Calculated properties

HfSnS4 [Pmc21], sheet, 1 layer | r²SCAN+D3(BJ) | ΔH<sub>f</sub> -1.11 eV/atom
Ti<sub>2</sub>Ta<sub>3</sub>C<sub>5</sub> [R-3m, No. 166], Va<sub>C</sub><sup>0</sup> defect (next to 3 Ta and 3 Ti), 40-atom simulation cell | r²SCAN | mean density of states in a window of roughly ±0.4 eV centred on E<sub>F</sub> 0.277 states/eV per atom
(110) AlAuTa<sub>2</sub> surface [P4mm, No. 99], 4.0 Å thick layer | TASK | mean density of states in a window of roughly ±0.2 eV centred on E<sub>F</sub> 0.793 states/eV per atom
AlInPd<sub>2</sub>Ba [P4/nmm, No. 129] | PBEsol (remark: doubtful) | mean density of states in a window of roughly ±0.2 eV centred on E<sub>F</sub> 0.598 states/eV per atom
Rb<sub>4</sub>ICl<sub>7</sub> [Amm2, No. 38] | HSE06 | mass per unit volume 2.475 g cm⁻³ | mean nearest-neighbour distance 2.766 angstrom | a-axis length 6.406 angstrom | b-axis lattice constant 6.473 angstrom | c 23.20 angstrom | average Cl nearest-neighbor distance 2.383 angstrom
(110) V<sub>2</sub>ZnO<sub>6</sub> surface [Amm2, No. 38], 7.4 Å thick layer | PBEsol | mean nearest-neighbour distance 1.710 angstrom | extent of the slab's atomic coordinates along the surface normal 6.716 angstrom | shortest interatomic distance 1.586 angstrom
(11-20) BiInAuNi<sub>3</sub> surface [P3m1, No. 156], 6.6 Å thick layer | HSE06 (remark: doubtful: it includes the strain energy of another functional's geometry) | surface energy 0.92 J m⁻²
Co<sub>21</sub>B<sub>6</sub>Sn<sub>2</sub> [Fm-3m, No. 225] | PBEsol+DMFT | largest lasting magnetic moment of any d shell in the paramagnetic regime 0.577 μ_B | max. instantaneous d moment 1.588 μ_B
(100) MoTi<sub>3</sub>N<sub>2</sub> surface [C2/m, No. 12], 8.5 Å thick layer | HSE06 | E<sub>vac</sub> − E<sub>F</sub> 3.22 eV
Mo<sub>3</sub>N<sub>2</sub> [R-3m, No. 166], O<sub>N</sub> defect, 1/14 substitution | PBEsol | ΔE<sub>sub</sub> -0.75 eV
ScCaSe<sub>2</sub> [P4/nmm, No. 129] | r²SCAN | average volume per atom 23.0 Å3/atom
IrCs<sub>3</sub>O<sub>4</sub> [I4/mmm, No. 139], N<sub>O</sub> defect, 1/16 substitution | r²SCAN+D3(BJ)-ATM | ΔE<sub>sub</sub> 3.18 eV
SbVS<sub>4</sub> [C2/m, No. 12], two-dimensional crystal, 2-layer-thick film | HSE06+D3(BJ) | ionization energy 6.75 eV
(001) Ni<sub>4</sub>GdAs<sub>2</sub> surface [P4<sub>2</sub>/mnm, No. 136], 9.3 Å thick layer | HSE12s | calculated band gap E<sub>g</sub> 0.00 eV
Zn<sub>3</sub>MgCd<sub>4</sub>O<sub>8</sub> [P1, No. 1] | HSEsol | calculated band gap E<sub>g</sub> 1.64 eV
(010) Ga<sub>2</sub>InP<sub>2</sub>Sb surface [Imm2, No. 44], 8.2 Å thick layer | r²SCAN | ionization energy 4.51 eV
(010) Cu<sub>2</sub>SiS<sub>3</sub> surface [Imm2, No. 44], 10.8 Å thick layer | LDA | ionization energy 4.92 eV
MgHgS2 [Pmc21], (010) surface, 21.0 Å film | vdW-DF | calculated E<sub>g</sub>^dir 1.702 eV
AlCu<sub>2</sub>Ti [P4mm, No. 99] | r²SCAN | a-axis length 3.056 angstrom | c 17.51 angstrom
(001) Pb<sub>2</sub>UTeO<sub>8</sub> surface [P2<sub>1</sub>/c, No. 14], 7.9 Å thick layer | HSE06 | surface energy 0.53 J m⁻²
In<sub>6</sub>NAs<sub>5</sub> [Cm, No. 8], Sn<sub>As</sub> defect (site 2 of 3), 1/15 substitution | PBEsol (remark: doubtful) | total spin moment m<sub>s</sub> of the cell 0.180 μ_B | max. atomic spin moment m<sub>s</sub> 0.026 μ_B
Mg2Cd5ZnS8 [Cm], neutral Zn-on-Cd antisite (site 1 of 5), 32-atom cell, from the pure elements | r²SCAN | E<sub>f</sub> -0.20 eV
Li2O [Fm-3m], Ru substituting for Li, 1 in 32 | PBEsol+U+SOC | total spin moment m<sub>s</sub> of the cell 2.987 μ_B | max. atomic spin moment m<sub>s</sub> 2.014 μ_B | maximum magnitude of the site-projected orbital moment 0.234 μ_B
Al<sub>4</sub>CuPd<sub>3</sub>La<sub>2</sub> [P-4m2, No. 115] | HSE06 | mean density of states in a window of roughly ±0.4 eV centred on E<sub>F</sub> 0.592 states/eV per atom
Lu6In2O [Fm-3m] | TM | mean density of states in a window of roughly ±0.4 eV centred on E<sub>F</sub> 0.854 states/eV per atom
SnAuSb<sub>2</sub> [I-42d, No. 122] | r²SCAN | a-axis length 6.410 angstrom | c 12.63 angstrom | mass per unit volume 7.155 g cm⁻³ | mean nearest-neighbour distance 2.718 angstrom | shortest interatomic distance 2.670 angstrom
(100) BiVO<sub>3</sub> surface [Pnma, No. 62], 11.2 Å thick layer | HSE06 | magnetization M 0.40 μ_B/atom
MoHfN<sub>2</sub> [P312, No. 149], In<sub>Mo</sub> defect (site 3 of 3), 1/9 substitution | r²SCAN | mean density of states in a window of roughly ±0.4 eV centred on E<sub>F</sub> 0.320 states/eV per atom
LaNi2Zn5 [Immm], (010) surface, 3.6 Å film | PBEsol | mean density of states in a window of roughly ±0.2 eV centred on E<sub>F</sub> 0.339 states/eV per atom
(11-20) CuY<sub>2</sub>As<sub>2</sub> surface [P6<sub>3</sub>/mmc, No. 194], 8.1 Å thick layer | LDA (VWN) (remark: doubtful: it includes the strain energy of another functional's geometry) | surface energy 1.58 J m⁻²
(101) AlGa<sub>4</sub>La<sub>5</sub> surface [P4/mmm, No. 123], 10.9 Å thick layer | HISS | calculated band gap E<sub>g</sub> 0.00 eV
YScZr6Cu4 [I4mm] | HSE06 | bulk modulus B 93 GPa